Calculated properties

compound; symmetry; case; functional; remark; result
Ru2Ni3CuAl6; P4mm; neutral Ru vacancy (site 2 of 2), 48-atom cell; DFT-r2SCAN; -; "mean outward shift of the defect site's first shell of neighbours -0.011 Å; largest shift of a host atom 0.043 Å"
MgCd2; Fmmm, orthorhombic; -; SCAN; -; density of states within about 0.4 eV of the Fermi level 0.343 states/eV per atom
orthorhombic CuGeO3; -; Sn at the Cu position, sublattice concentration 1/6; DFT-r2SCAN; "not the ground state; doubtful: the moment doesn't fit the electron count, so bands are partly filled on this k-mesh"; "net spin moment of the cell 3.167 μB; largest spin moment on one atom 0.554 μB"
W3MoC4; P-6m2, hexagonal; (11-20) surface plane, 5.8 Å thick; DFT-r2SCAN; -; work function 4.61 eV
Fr2LiYAt6; Fm-3m; S substituting for At, 1 in 24; DFT-PBEsol; -; substitution energy 1.36 eV
TiNbSi2As2; P4mm, tetragonal; neutral As-site vacancy (next to 4 As, 4 Nb and 1 Ti), 24-atom host supercell; SCAN; -; density of states within about 0.4 eV of the Fermi level 0.387 states/eV per atom
Sc4SSe5; C2/m, monoclinic; -; DFT-HSE06; -; density of states within about 0.4 eV of the Fermi level 0.028 states/eV per atom
RuRh4Al5; P4/mmm, tetragonal; Ag at the Ru position, sublattice concentration 1/4; optB88-vdW; -; density of states within about 0.4 eV of the Fermi level 0.260 states/eV per atom
Mn6Co5Pt; Immm; -; DFT-PBEsol; -; "longitudinal speed of sound in a polycrystal 6.080 km/s; transverse speed of sound in a polycrystal 3.311 km/s; elastic Debye temperature 484.3 K"
Ta5Nb4Pd; P4/mmm, tetragonal; (110) surface plane, 9.3 Å thick; r2SCAN+SOC; -; work function 4.64 eV
Zr3TiVN5; Imm2, orthorhombic; (010) surface plane, 8.9 Å thick; DFT-r2SCAN; not the ground state; "mean distance to the nearest neighbour 2.141 Å; distance between the film's outermost nuclei 6.934 Å; shortest distance between two atoms 2.001 Å"
CuAl5; P4/mmm; (101) surface, 13.6 Å film; DFT-HSE06; doubtful; density of states within about 0.2 eV of the Fermi level 0.352 states/eV per atom
CaRu2O6; P-31m, trigonal; (11-20) surface plane, 5.2 Å thick; PBEsol+DMFT; -; "largest lasting moment of a d shell in the paramagnet 0.171 μB; largest instantaneous moment of a d shell 1.542 μB"
Ag2MnGeS4; I-4; neutral Mn vacancy, 32-atom cell; r2SCAN+rVV10; -; "net spin moment of the cell 3.001 μB; largest spin moment on one atom 4.337 μB"
Au12Ge; Im-3, cubic; (001) surface plane, 11.5 Å thick; DFT-r2SCAN; -; work function 4.99 eV
orthorhombic RuB2; -; Sb at the Ru position, sublattice concentration 1/8; DFT-r2SCAN; -; density of states within about 0.4 eV of the Fermi level 0.297 states/eV per atom
LiCdBO3; P-1; (110) surface, 13.1 Å film; r2SCAN+D3(BJ); -; electron affinity 2.47 eV
Sc3RuGa2Zn3; P-62m, hexagonal; -; SG4; -; volume 17.0 Å³ per atom
Rb2CdCl2Br2; I4/mmm, tetragonal; -; DFT-PBEsol; doubtful; hole mass (harmonic mean over directions) 1.802 m_e
TiPd2Zn3; P4mm; Ag substituting for Zn (next to 5 Pd, 1 Ti and 8 Zn), 1 in 12; DFT-r2SCAN; -; "density of states within about 0.4 eV of the Fermi level 0.458 states/eV per atom; spin polarisation near the Fermi level 7.27 %; net spin moment of the cell 2.882 μB; largest spin moment on one atom 0.582 μB"
VIr3; Pm-3m; W substituting for Ir, 1 in 24; SG4; -; density of states within about 0.4 eV of the Fermi level 0.693 states/eV per atom
Mg2CuInS4; I-42m, tetragonal; -; DFT-r2SCAN; -; volume 21.9 Å³ per atom
Mo5S3Se7; Cm, monoclinic; Te at the S position (site 2 of 3), 11.1% Te doping; HSE06+D3(BJ); -; "theoretical widest gap near the Fermi level 1.453 eV; theoretical gap between filled and empty levels 1.453 eV"
CaCuBi; F-43m, cubic; (110) surface plane, 7.0 Å thick; SOGGA; -; ionization potential 3.84 eV
RuCo2PtAl4; R-3m; (11-20) surface, 8.3 Å film; DFT-PBEsol; doubtful; density of states within about 0.2 eV of the Fermi level 0.587 states/eV per atom
Zn2SnGeW2O12; P-3; -; DFT-PBEsol; -; bulk modulus 200 GPa
PdAu4Ag4; I4/mmm, tetragonal; (001) surface plane, 4.0 Å thick; HSEsol; -; theoretical band gap 0.00 eV
Y5Pt2Ag; Fmmm, orthorhombic; Co at the Pt position, sublattice concentration 1/8; DFT-r2SCAN; -; substitution energy 2.82 eV
TaW3Mo; Fmm2, orthorhombic; -; PBEsol+DMFT; -; "largest lasting moment of a d shell in the paramagnet 0.061 μB; largest instantaneous moment of a d shell 1.732 μB; mass enhancement of the quasiparticles 1.020"
Ti2Ir2Co2ZnGa; P-4m2, tetragonal; Al at the Zn position, sublattice concentration 1/4; DFT-PBEsol; -; "density of states within about 0.4 eV of the Fermi level 0.467 states/eV per atom; spin polarisation near the Fermi level 43.02 %; net spin moment of the cell 5.055 μB; largest spin moment on one atom 0.692 μB"
chalcopyrite CuAlSe2; I-42d; Ta substituting for Cu, 1 in 8; DFT-r2SCAN; -; "lattice constant a 5.647 Å; lattice constant c 11.04 Å; mean distance from the doped site to its 4 nearest neighbours 2.573 Å; change in volume per atom 1.835 %"
Zr3CoBi; P2_1/m, monoclinic; -; r2SCAN+rVV10; -; volume 21.0 Å³ per atom